Q: What does AM05 give for AuCs₂As (Cmcm, no. 63) ((001) in-plane biaxial strain of +1.5%)?
A: The energy relative to the unstrained cell is 1.432 meV/atom and the mean in-plane stress, positive in tension is 0.424 GPa.

Q: What does PET-MAD-S 1.6 (machine-learned potential) give for GaAgFr₂F₆ (Fm-3m, no. 225) ((111) in-plane biaxial strain of +0.75%)?
A: The energy relative to the unstrained cell is 0.177 meV/atom and the mean in-plane stress, positive in tension is 0.446 GPa.

Q: What does N12 give for ZnMgCd₄Se₅Te (Cm, no. 8) ((001) in-plane biaxial strain of -3%)?
A: The energy relative to the unstrained cell is 11.69 meV/atom and the mean in-plane stress, positive in tension is -2.114 GPa.

Task: estimate the r²SCAN result for scheelite-type BaMoO4 (I41/a) (+1.6% uniaxial strain along [100]).
Answer: energy relative to the unstrained cell 0.686 meV/atom and uniaxial stress, positive in tension 0.833 GPa

Task: estimate the r²SCAN result for ZnAg₂SiS₄ (I-4, no. 82) (uniaxially strained by +1.6% along [110], zero transverse strain).
Answer: energy relative to the unstrained cell 1.707 meV/atom and uniaxial stress, positive in tension 1.621 GPa

Task: estimate the GGA-PBEsol result for two-layer pseudowollastonite (monocalcium silicate) (C2/c, no. 15) (uniaxially strained by +2.4% along [001], zero transverse strain).
Answer: energy relative to the unstrained cell 3.776 meV/atom and uniaxial stress, positive in tension 3.770 GPa

Q: What does r²SCAN+SOC give for lanthanum orthoniobate (I4₁/a, no. 88) (uniaxially strained by +3% along [001], zero transverse strain)?
A: The energy relative to the unstrained cell is 6.258 meV/atom and the uniaxial stress, positive in tension is 4.597 GPa.

Task: estimate the EAM (force field) result for MoTa₄Ti (C2/m, no. 12) (uniaxial strain ε = +0.75% along [100]).
Answer: energy relative to the unstrained cell 0.468 meV/atom and uniaxial stress, positive in tension 1.146 GPa

Task: estimate the r²SCAN result for Be₂SSe (I-42d, no. 122) (uniaxial strain ε = +1.6% along [100]).
Answer: energy relative to the unstrained cell 1.422 meV/atom and uniaxial stress, positive in tension 1.879 GPa

Task: estimate the MACE-MPA-0 (machine-learned potential) result for Mg₄CsPAs₂ (P4/mmm, no. 123) ((100) in-plane biaxial strain of +1%).
Answer: energy relative to the unstrained cell 0.800 meV/atom and mean in-plane stress, positive in tension 0.478 GPa

Q: What does GGA-PBEsol give for BaTiNb2O8 (P-3m1) (-3% uniaxial strain along [11-20])?
A: The energy relative to the unstrained cell is 3.893 meV/atom and the uniaxial stress, positive in tension is -2.445 GPa.

Q: What does GGA-PBEsol give for TlNa₂KBrCl₃ (Pm, no. 6) ((001) in-plane biaxial strain of +1.5%)?
A: The energy relative to the unstrained cell is 1.062 meV/atom and the mean in-plane stress, positive in tension is 0.408 GPa.

Q: What does GGA-PBEsol give for BiOsBa₂O₆ (R-3, no. 148) (uniaxial strain ε = -1.5% along [1-100]) (remark: not the ground state; doubtful: the cells may differ in a second way, such as a distortion that only some of them made, so their differences needn't come from the stated change)?
A: The energy relative to the unstrained cell is 0.132 meV/atom and the uniaxial stress, positive in tension is 0.480 GPa.

Task: estimate the GGA-PBEsol result for AcCsTeSe (R3m, no. 160) (uniaxial strain ε = -1% along [11-20]).
Answer: energy relative to the unstrained cell 0.474 meV/atom and uniaxial stress, positive in tension -0.372 GPa

Task: estimate the r²SCAN result for CdAgNaGeSe₄ (I-4, no. 82) (uniaxial strain ε = -0.5% along [100]).
Answer: energy relative to the unstrained cell 0.051 meV/atom and uniaxial stress, positive in tension -0.118 GPa

Q: What does EAM (force field) give for Pd₃Pt₂ (I4/mmm, no. 139) ((110) in-plane biaxial strain of +1%)?
A: The energy relative to the unstrained cell is 1.738 meV/atom and the mean in-plane stress, positive in tension is 1.839 GPa.

Task: estimate the DFT-LDA result for BiVO₅ (C2/c, no. 15) ((001) in-plane biaxial strain of -0.75%).
Answer: energy relative to the unstrained cell 0.388 meV/atom and mean in-plane stress, positive in tension -0.527 GPa

Q: What does DFT-LDA give for Sn₂As₂Te₅ (P-3m1, no. 164) ((0001) in-plane biaxial strain of -1%)?
A: The energy relative to the unstrained cell is 1.533 meV/atom and the mean in-plane stress, positive in tension is -0.868 GPa.

Task: estimate the r²SCAN+rVV10 result for rock-salt indium mononitride (uniaxial strain ε = -0.5% along [111]).
Answer: energy relative to the unstrained cell 0.384 meV/atom and uniaxial stress, positive in tension -1.603 GPa

Task: estimate the GGA-PBEsol result for Y3Ru2Ni (P4/mmm) (-1% biaxial strain in the (110) plane).
Answer: energy relative to the unstrained cell 2.205 meV/atom and mean in-plane stress, positive in tension -1.929 GPa

Task: estimate the r²SCAN result for ZnN₆ (C2, no. 5) (uniaxially strained by +3% along [100], zero transverse strain).
Answer: energy relative to the unstrained cell 1.458 meV/atom and uniaxial stress, positive in tension 1.084 GPa

Task: estimate the r²SCAN+D3(BJ) result for Cu2ZnSnSe4 (I-42m) (-2% biaxial strain in the (110) plane).
Answer: energy relative to the unstrained cell 6.777 meV/atom and mean in-plane stress, positive in tension -2.418 GPa

Task: estimate the SevenNet-0 (machine-learned potential) result for BaIrRhO6 (P312) (+1% uniaxial strain along [0001]).
Answer: energy relative to the unstrained cell 0.285 meV/atom and uniaxial stress, positive in tension 0.604 GPa

Q: What does PET-OMat-S+D3(BJ) (machine-learned potential) give for SnHfS₄ (P3m1, no. 156) (uniaxially strained by +4.5% along [1-100], zero transverse strain)?
A: The energy relative to the unstrained cell is 17.88 meV/atom and the uniaxial stress, positive in tension is 5.449 GPa.

Task: estimate the GFN1-xTB (tight binding) result for CuPt-ordered AlGaAs₂ (R3m, no. 160) ((0001) in-plane biaxial strain of -1.5%).
Answer: energy relative to the unstrained cell 4.241 meV/atom and mean in-plane stress, positive in tension -2.021 GPa

Task: estimate the bond-order (force field) result for wurtzite zinc telluride (P6₃mc, no. 186) ((11-20) in-plane biaxial strain of +2%).
Answer: energy relative to the unstrained cell 6.026 meV/atom and mean in-plane stress, positive in tension 1.721 GPa

Q: What does GGA-PBEsol give for rock-salt cadmium monosulfide (Fm-3m, no. 225) (uniaxial strain ε = -1% along [111])?
A: The energy relative to the unstrained cell is 0.569 meV/atom and the uniaxial stress, positive in tension is -0.895 GPa.

Task: estimate the DFT-LDA result for Al₄InP₄Sb (R3m, no. 160) (uniaxial strain ε = +1.5% along [11-20]).
Answer: energy relative to the unstrained cell 1.708 meV/atom and uniaxial stress, positive in tension 1.606 GPa

Task: estimate the LAK result for Ra₂NaO₆Br (Fm-3m, no. 225) ((001) in-plane biaxial strain of -1%).
Answer: energy relative to the unstrained cell 1.560 meV/atom and mean in-plane stress, positive in tension -1.415 GPa

Q: What does SevenNet-0 (machine-learned potential) give for theta-aluminum(III) oxide (uniaxial strain ε = -1.5% along [010])?
A: The energy relative to the unstrained cell is 2.113 meV/atom and the uniaxial stress, positive in tension is -4.710 GPa.

Q: What does PET-OMat-S (machine-learned potential) give for SnPb (R-3m, no. 166) (uniaxial strain ε = -3% along [1-100])?
A: The energy relative to the unstrained cell is 3.654 meV/atom and the uniaxial stress, positive in tension is -1.018 GPa.

Q: What does PET-MAD-S 1.6 (machine-learned potential) give for RhLa₂ (R-3m, no. 166) (-2.4% biaxial (0001) strain at constant perpendicular cell length)?
A: The energy relative to the unstrained cell is 13.14 meV/atom and the mean in-plane stress, positive in tension is -2.920 GPa.